Simulation summary

Formula  System  Functional  Remark  Result
N on Si's site near the interface of SiO2 on Si(001) (model 2)  0.8 Å into the a-SiO2 from interface 1  HSE06  one site in one model; a metastable level; includes a wider rearrangement of the stack; this method missed its lab check  energy of the 0/-1 charge transition level above the valence-band maximum of silicon 0.10 eV
oxygen vacancy (V_O) in the vicinity of the HfSiO4/Si(001) interface  0.8 Å deep in a-HfSiO4 from interface 1 with the top (001) surface of Si, 2-fold Si-coordinated site  TASK  one site in one model; one charge is only metastable; a nearby site is lower; a lower state of another sort isn't counted; the same calculation in HSE06 missed its lab check  energy of the +1/0 charge transition level above the valence-band maximum of silicon -1.10 eV
interstitial Si near the interface of Si4O5N2 on Si(001)  a-Si4O5N2, 0.3 Å from interface 1, bonding 1 N + 3 Si (charge +2) / 1 O + 2 Si (charge -2)  HISS  one site in one model; a metastable level in HSE06; includes a wider rearrangement of the stack; the defect moves or rebonds away from this site; not converged with the cell's size; the same calculation in HSE06 missed its lab check  energy of the +2/+1 charge transition level above the valence-band maximum of silicon 0.38 eV